Within DFT (r2SCAN), AgInAt4 in I-4 (-0.8% biaxial strain in the (001) plane) is found to have a lattice constant a of 6.620 Å, a lattice constant c of 12.56 Å, a density of 6.411 g/cm³, a mean distance to the nearest neighbour of 2.863 Å, a shortest distance from In to its first shell of neighbours of 2.850 Å and a longest distance from In to its first shell of neighbours of 2.850 Å.
Within DFT (r2SCAN), ordered Mg0.5Zn0.5Se in R3m, rhombohedral (+3% equibiaxial strain in (0001)) is found to have a lattice constant a of 4.222 Å, a lattice constant c of 19.74 Å, a density of 4.047 g/cm³, a mean distance to the nearest neighbour of 2.508 Å, a shortest distance from Mg to its first shell of neighbours of 2.570 Å and a longest distance from Mg to its first shell of neighbours of 2.579 Å.
Within hybrid DFT (HSE06), HgPbSe2 in P-4m2, tetragonal (+2% equibiaxial strain in (110)) is found to have a lattice constant a of 4.539 Å, a lattice constant c of 6.755 Å, a density of 6.760 g/cm³, a mean distance to the nearest neighbour of 2.771 Å, a shortest distance from Se to its first shell of neighbours of 2.707 Å and a longest distance from Se to its first shell of neighbours of 2.961 Å.
stannite Cu2CdGeTe4 (-1.6% axial strain in the [001] direction) was studied in DFT (r2SCAN), where its lattice constant a equals 6.219 Å, its lattice constant c equals 11.80 Å, its density equals 5.983 g/cm³, its mean distance to the nearest neighbour equals 2.611 Å, its shortest distance from Cu to its first shell of neighbours equals 2.569 Å and its longest distance from Cu to its first shell of neighbours equals 2.569 Å. In experiments on unstrained Cu2CdGeTe4 (stannite, I-42m), the density is 6.12 g/cm³ (300 K, X-ray). In experiments on unstrained Cu2CdGeTe4 (tetragonal, I-42m), a = 6.114 Å (XRD).